Computed values

Compound & System & Functional & Remark & Result \\
\hline
single W atom on suspended pristine single-layer h-BN, 4% biaxial tension applied & where it lands, in a periodic sheet of 72 atoms & r2SCAN+rVV10 & - & highest filled level relative to the vacuum (on the atom's side) -3.86 eV; lowest empty level relative to the vacuum (on the atom's side) -2.07 eV \\
Y adatom on free-standing 1L 1H-MoS$_2$ with one top-face S atom exchanged for O & where it lands from above, in a periodic sheet of 81 atoms & HSE06+rVV10 on r2SCAN+rVV10 geometries & - & highest filled level relative to the vacuum (on the atom's side) -4.29 eV; lowest empty level relative to the vacuum (on the atom's side) -3.58 eV \\
single Ti atom on freestanding pristine monolayer InSe & where it lands, in a periodic sheet of 64 atoms & HSE06+rVV10 on r2SCAN+rVV10 geometries & the spin state depends on the k-mesh & highest filled level relative to the vacuum (on the atom's side) -4.03 eV; lowest empty level relative to the vacuum (on the atom's side) -3.85 eV \\
isolated Re atom on substrate-free 1T-HfS$_2$ single layer with a cross-layer S vacancy pair on nearest-neighbour top and bottom sites & where it lands, in a periodic sheet of 46 atoms & HSE06+rVV10 on r2SCAN+rVV10 geometries & the spin state depends on the k-mesh & highest filled level relative to the vacuum (on the atom's side) -5.18 eV; lowest empty level relative to the vacuum (on the atom's side) -4.80 eV \\
Ga single atom on free-standing 1L h-BN with a 5-7-7-5 Stone-Wales defect & where it lands from above, in a periodic sheet of 72 atoms & r2SCAN+rVV10 & the atom heals the defect & highest filled level relative to the vacuum (on the atom's side) -3.53 eV; lowest empty level relative to the vacuum (on the atom's side) -2.54 eV \\
Ag on free-standing 1L h-BN with a V_B whose 3 under-coordinated rim atoms are replaced by O & where it lands, in a periodic sheet of 71 atoms & r2SCAN+rVV10 & - & highest filled level relative to the vacuum (on the atom's side) -4.08 eV; lowest empty level relative to the vacuum (on the atom's side) -2.75 eV \\
isolated Mo atom on substrate-free 1T-ZrS$_2$ single layer with a cross-layer S vacancy pair on nearest-neighbour top and bottom sites & where it lands, in a periodic sheet of 46 atoms & r2SCAN+rVV10 & - & highest filled level relative to the vacuum (on the atom's side) -5.29 eV; lowest empty level relative to the vacuum (on the atom's side) -5.00 eV \\
Ni single atom + V_S(top) in free-standing 1H-MoS$_2$ monolayer & where it lands from above, in a periodic sheet of 80 atoms & r2SCAN+rVV10 & - & highest filled level relative to the vacuum (on the atom's side) -5.96 eV; lowest empty level relative to the vacuum (on the atom's side) -4.60 eV \\
one Sr atom on free-standing monolayer 1H-MoS2 with one S vacancy in the upper face & where it lands from above, in a periodic sheet of 80 atoms & r2SCAN+rVV10 & - & highest filled level relative to the vacuum (on the atom's side) -4.70 eV; lowest empty level relative to the vacuum (on the atom's side) -3.87 eV \\
lone V atom on a substrate-free pristine 1H-WS$_2$ single layer & where it lands, in a periodic sheet of 81 atoms & r2SCAN+rVV10 & - & highest filled level relative to the vacuum (on the atom's side) -4.29 eV; lowest empty level relative to the vacuum (on the atom's side) -3.60 eV \\
free-standing monolayer 1H-MoS2 with two S vacancies, one in each face and as close as they can be, at 2% biaxial tension & in a periodic sheet of 79 atoms & HSE06+rVV10 on r2SCAN+rVV10 geometries & - & highest filled level relative to the vacuum -6.26 eV; lowest empty level relative to the vacuum -4.85 eV \\
one Al atom on free-standing monolayer 1H-WS2 with a vacancy of one W and all its six S neighbours & where it lands, in a periodic sheet of 74 atoms & r2SCAN+rVV10 & - & highest filled level relative to the vacuum (on the atom's side) -5.76 eV; lowest empty level relative to the vacuum (on the atom's side) -5.43 eV \\
one Li atom on a free-standing trigonal-prismatic (1H) WS$_2$ monolayer missing two adjacent S atoms from its upper face & where it lands from above, in a periodic sheet of 79 atoms & r2SCAN+rVV10 & - & highest filled level relative to the vacuum (on the atom's side) -4.75 eV; lowest empty level relative to the vacuum (on the atom's side) -4.27 eV \\
one Ti atom on unsupported monolayer h-BN with one missing B atom & where it lands, in a periodic sheet of 71 atoms & HSE06+rVV10 on r2SCAN+rVV10 geometries & - & highest filled level relative to the vacuum (on the atom's side) -4.36 eV; lowest empty level relative to the vacuum (on the atom's side) -1.62 eV \\
In single atom on defective free-standing 1H-WSe$_2$ monolayer with a four-atom vacancy (1 W + 3 neighbouring Se) cut from the upper side & where it lands from above, in a periodic sheet of 77 atoms & r2SCAN+rVV10 & - & highest filled level relative to the vacuum (on the atom's side) -4.83 eV; lowest empty level relative to the vacuum (on the atom's side) -4.42 eV \\
Ti single atom + V_S(top) in free-standing 1H-MoS$_2$ monolayer & where it lands from above, in a periodic sheet of 80 atoms & HSE06+rVV10 on r2SCAN+rVV10 geometries & - & highest filled level relative to the vacuum (on the atom's side) -5.77 eV; lowest empty level relative to the vacuum (on the atom's side) -4.02 eV \\
one Pt atom on free-standing pristine monolayer 1H-MoTe2 & where it lands, in a periodic sheet of 63 atoms & r2SCAN+rVV10 & - & highest filled level relative to the vacuum (on the atom's side) -5.03 eV; lowest empty level relative to the vacuum (on the atom's side) -3.86 eV \\
one Hf atom on free-standing monolayer 1H-WS2 with two neighbouring empty S columns & where it lands, in a periodic sheet of 77 atoms & r2SCAN+rVV10 & - & highest filled level relative to the vacuum (on the atom's side) -5.27 eV; lowest empty level relative to the vacuum (on the atom's side) -4.31 eV \\
one Ca atom on free-standing monolayer 1H-WS2 with a vacancy of one W and three of its S neighbours (cut from the upper face) & where it lands from above, in a periodic sheet of 77 atoms & r2SCAN+rVV10 & - & highest filled level relative to the vacuum (on the atom's side) -5.39 eV; lowest empty level relative to the vacuum (on the atom's side) -4.75 eV \\
single Nb atom on freestanding h-BN monolayer with a 21.8° tilt grain boundary of pentagon-heptagon (5-7) pairs containing B-B bonds & where it lands from above, in a periodic sheet of 96 atoms & HSE06+rVV10 on r2SCAN+rVV10 geometries & the cell has a second, opposite boundary & highest filled level relative to the vacuum (on the atom's side) -3.92 eV; lowest empty level relative to the vacuum (on the atom's side) -2.30 eV \\
one magnesium atom on an unsupported 1T-phase PtSe$_2$ monolayer with one selenium vacancy on the upper side & where it lands from above, in a periodic sheet of 47 atoms & HSE06+rVV10 on r2SCAN+rVV10 geometries & - & highest filled level relative to the vacuum (on the atom's side) -5.58 eV; lowest empty level relative to the vacuum (on the atom's side) -4.61 eV \\
lone rhodium (Rh) atom on free-standing monolayer h-BN with an isolated B vacancy, lattice stretched 4% in both in-plane directions & where it lands, in a periodic sheet of 71 atoms & HSE06+rVV10 on r2SCAN+rVV10 geometries & - & highest filled level relative to the vacuum (on the atom's side) -6.08 eV; lowest empty level relative to the vacuum (on the atom's side) -2.79 eV \\
In single atom on defective free-standing 1H-MoS$_2$ monolayer with a four-atom vacancy (1 Mo + 3 neighbouring S) cut from the upper side & where it lands from above, in a periodic sheet of 77 atoms & HSE06+rVV10 on r2SCAN+rVV10 geometries & - & highest filled level relative to the vacuum (on the atom's side) -5.69 eV; lowest empty level relative to the vacuum (on the atom's side) -4.71 eV \\
lone iridium adatom on suspended monolayer 1H-MoSe$_2$ with a molybdenum monovacancy & where it lands, in a periodic sheet of 80 atoms & HSE06+rVV10 on r2SCAN+rVV10 geometries & - & highest filled level relative to the vacuum (on the atom's side) -5.32 eV; lowest empty level relative to the vacuum (on the atom's side) -4.44 eV \\